Computed values

Within SG4, Pb2Cd3SeTe4 in I4mm, tetragonal is found to have a density of states N(E) averaged over approximately EF ± 0.2 eV of 0.249 states/eV per atom.
Within TASK, PdSn3 in Pmmn (+1% biaxial strain in the (001) plane) (remark: doubtful: the k-mesh, or the interpolation on it, may be too coarse) is found to have a density of states N(E) averaged over approximately EF ± 0.2 eV of 0.406 states/eV per atom.
BaCuAg2In in I4mm (+1.5% uniaxial strain along [001]) was studied in PBEsol, where its density of states N(E) averaged over approximately EF ± 0.2 eV equals 0.494 states/eV per atom, its strain energy equals 0.531 meV/atom and its uniaxial stress σ (positive in tension) equals 0.442 GPa.
Within r2SCAN+rVV10, Co3Zn2Pb in P-3m1, trigonal is found to have a density of states N(E) averaged over approximately EF ± 0.2 eV of 0.449 states/eV per atom.
Within r2SCAN+rVV10, HfPd in P4/nmm, tetragonal is found to have a density of states N(E) averaged over approximately EF ± 0.2 eV of 0.776 states/eV per atom and an average band velocity magnitude at EF of 2.655 10⁵ m/s.
Pd2CuSn in Fm-3m (at 4 GPa) was studied in optB88-vdW, where its density of states N(E) averaged over approximately EF ± 0.2 eV equals 0.384 states/eV per atom and its average band velocity magnitude at EF equals 9.182 10⁵ m/s.
Within rev-vdW-DF2, AsS in C2/m is found to have a density of states N(E) averaged over approximately EF ± 0.2 eV of 0.091 states/eV per atom.
TiCuPt3Al in Amm2, orthorhombic (using the TiCuAg3Al cell parameters) was studied in SOGGA, where its density of states N(E) averaged over approximately EF ± 0.2 eV equals 0.600 states/eV per atom.
Within vdW-DF-cx, SnTiTe4 in P2/m, monoclinic is found to have a density of states N(E) averaged over approximately EF ± 0.2 eV of 0.484 states/eV per atom.
Within WC, Ti2Pt6B in Fm-3m, cubic (using the Ti2Co6B cell parameters) is found to have a density of states N(E) averaged over approximately EF ± 0.2 eV of 1.029 states/eV per atom.
Ba2AuCuAs2 in P-6m2 (at 8 GPa) was studied in LDA, where its density of states N(E) averaged over approximately EF ± 0.2 eV equals 0.106 states/eV per atom.
MgLa2 in I4/mmm, tetragonal was studied in LDA (VWN), where its density of states N(E) averaged over approximately EF ± 0.2 eV equals 1.278 states/eV per atom and its average band velocity magnitude at EF equals 3.239 10⁵ m/s.
Within r2SCAN, Rh7Ge in Pmm2 is found to have a density of states N(E) averaged over approximately EF ± 0.2 eV of 1.217 states/eV per atom.
Co2Ag2Rh3 in Cm was studied in PBEsol, where its density of states N(E) averaged over approximately EF ± 0.2 eV equals 1.173 states/eV per atom, its spin polarization P close to the Fermi level equals -22.54 % and its highest spin magnetic moment among all atomic sites equals 1.840 μB.
Mo2IrPt5 in Amm2, orthorhombic (under biaxial strain of -2% in the (001) plane) was studied in r2SCAN, where its density of states N(E) averaged over approximately EF ± 0.2 eV equals 0.811 states/eV per atom, its strain energy equals 20.01 meV/atom and its average in-plane normal stress (+ tensile, − compressive) equals -10.69 GPa.
CoPd2AuIn2 in P-4m2, tetragonal was studied in HSE06, where its density of states N(E) averaged over approximately EF ± 0.2 eV equals 0.265 states/eV per atom, its spin polarization P close to the Fermi level equals -0.34 % and its highest spin magnetic moment among all atomic sites equals 2.056 μB.
Within PBEsol, La2CuAu3Sn4 in P-4m2, tetragonal (under biaxial strain of +0.8% in the (110) plane) is found to have a density of states N(E) averaged over approximately EF ± 0.2 eV of 0.403 states/eV per atom, a strain energy of 1.121 meV/atom and an average in-plane normal stress (+ tensile, − compressive) of 1.050 GPa.
Within AM05, double perovskite Sr2CoOsO6 in I4/m, tetragonal is found to have a density of states N(E) averaged over approximately EF ± 0.2 eV of 0.810 states/eV per atom, a spin polarization P close to the Fermi level of 16.14 % and a highest spin magnetic moment among all atomic sites of 2.573 μB.
In2AlN2As in Cm, monoclinic was studied in revTPSS, where its density of states N(E) averaged over approximately EF ± 0.2 eV equals 0.145 states/eV per atom.
Rh3Au in Cmmm, orthorhombic (using the Pt3Au cell parameters) was studied in r2SCAN, where its density of states N(E) averaged over approximately EF ± 0.2 eV equals 1.807 states/eV per atom and its average band velocity magnitude at EF equals 2.946 10⁵ m/s.
Within r2SCAN, CaFeSi2 in Cmcm (at 5 GPa) is found to have a density of states N(E) averaged over approximately EF ± 0.2 eV of 0.601 states/eV per atom and a highest spin magnetic moment among all atomic sites of 1.614 μB.
TaCr2BC in Pmc21, orthorhombic was studied in LDA, where its density of states N(E) averaged over approximately EF ± 0.2 eV equals 0.812 states/eV per atom.
Within rMGGAC, Cs3In3As2 in R-3m, rhombohedral is found to have a density of states N(E) averaged over approximately EF ± 0.2 eV of 1.113 states/eV per atom.
SnPbAs2 in R3m, rhombohedral ([11-20]–[1-100] shear strain: +3.6%) was studied in r2SCAN+rVV10, where its density of states N(E) averaged over approximately EF ± 0.2 eV equals 0.421 states/eV per atom, its average band velocity magnitude at EF equals 7.832 10⁵ m/s, its strain energy equals 3.263 meV/atom and its shear stress τ equals 1.123 GPa.
MnP-type iridium monosilicide in Pnma, orthorhombic ((001) biaxial strain, ε∥ = +1.5%, ε⊥ = 0) was studied in SCAN, where its density of states N(E) averaged over approximately EF ± 0.2 eV equals 0.443 states/eV per atom.
Within vdW-DF-C09, LaCu5 in F-43m, cubic is found to have a density of states N(E) averaged over approximately EF ± 0.2 eV of 0.444 states/eV per atom, a modulus of rigidity (Hill average) of 42.37 GPa, a Young's modulus E in the Hill approximation of 114.3 GPa, an elastic constant C11 of 184.2 GPa, an elastic constant C12 of 97.51 GPa and an elastic constant C44 of 41.74 GPa.
Hf4C3O in R-3m, rhombohedral was studied in TM, where its density of states N(E) averaged over approximately EF ± 0.2 eV equals 0.275 states/eV per atom.
Within TM, Sn2SiGe2 in R3m, rhombohedral (under biaxial strain of -1.2% in the (0001) plane) is found to have a density of states N(E) averaged over approximately EF ± 0.2 eV of 0.124 states/eV per atom.
γ-molybdenum monocarbide ((0001) biaxial strain, ε∥ = +1.5%, ε⊥ = 0) was studied in HSE06, where its density of states N(E) averaged over approximately EF ± 0.2 eV equals 0.165 states/eV per atom and its average band velocity magnitude at EF equals 6.096 10⁵ m/s.
Within HSE06, Pb3Se4 in C2/m, monoclinic is found to have a density of states N(E) averaged over approximately EF ± 0.2 eV of 0.414 states/eV per atom.
Pd2In3 in P-3m1, trigonal (under biaxial strain of -3% in the (10-10) plane) was studied in vdW-DF2, where its density of states N(E) averaged over approximately EF ± 0.2 eV equals 0.306 states/eV per atom.
Pt2Pd3Ni3 in Pmmm, orthorhombic (using the Fe2Pd3Ni3 cell parameters) was studied in vdW-DF-cx, where its density of states N(E) averaged over approximately EF ± 0.2 eV equals 1.524 states/eV per atom, its spin polarization P close to the Fermi level equals -43.40 % and its highest spin magnetic moment among all atomic sites equals 0.665 μB.